Calculated properties

C₁₅H₉F₅N₂O₂ in P-1 / r2SCAN+rVV10 shifted to the HSE06 gap / long-wavelength index of refraction: 1.76 / optical dielectric constant: 3.09 / RI at 589 nm: 1.81 / static electronic birefringence: 0.422 / birefringence Δn at 589 nm: 0.480 / constringence: 21
vacancy-ordered double perovskite Rb₂TiI₆ / r2SCAN+rVV10 shifted to the HSE06 gap / long-wavelength index of refraction: 2.33 / optical dielectric constant: 5.43 / RI at 589 nm: 3.52 / E_onset (direct absorption, α = 1/μm): 1.84 eV / calculated onset energy in excess of the band gap Eg: 0.12 eV / E_onset (direct absorption, α = 10/μm): 2.12 eV
Rb₂IF₇ in C2/c / r2SCAN shifted to the HSE06 gap / long-wavelength index of refraction: 1.63 / optical dielectric constant: 2.67 / RI at 589 nm: 1.66 / static electronic birefringence: 0.045 / birefringence Δn at 589 nm: 0.041 / constringence: 30
Na₂PO₂N in Cmc2₁ / r2SCAN shifted to the HSE06 gap / long-wavelength index of refraction: 1.60 / optical dielectric constant: 2.57 / RI at 589 nm: 1.62 / static electronic birefringence: 0.044 / birefringence Δn at 589 nm: 0.048 / constringence: 59
Na₃Ca₂BiO₆ in Fddd / r2SCAN shifted to the HSE06 gap / long-wavelength index of refraction: 1.88 / optical dielectric constant: 3.52 / RI at 589 nm: 1.94 / static electronic birefringence: 0.032 / birefringence Δn at 589 nm: 0.039 / constringence: 17
CaPaF₆ in Fm-3m / r2SCAN shifted to the HSE06 gap / long-wavelength index of refraction: 1.38 / optical dielectric constant: 1.89 / RI at 589 nm: 1.38 / constringence: 69 / E_onset (direct absorption, α = 1/μm): 5.46 eV / calculated onset energy in excess of the band gap Eg: 1.92 eV
TlPbFeF6 in P3 / r2SCAN+U shifted to the HSE06 gap / long-wavelength index of refraction: 1.77 / optical dielectric constant: 3.14 / RI at 589 nm: 1.81 / static electronic birefringence: 0.039 / birefringence Δn at 589 nm: 0.042 / constringence: 29
GaTe in R3m / r2SCAN+rVV10 shifted to the HSE06 gap / long-wavelength index of refraction: 2.98 / optical dielectric constant: 8.88 / RI at 589 nm: 3.36 / static electronic birefringence: 0.117 / birefringence Δn at 589 nm: 0.135 / E_onset (direct absorption, α = 1/μm): 1.97 eV [observed: GaTe (C2/m): electronic permittivity = 6.2]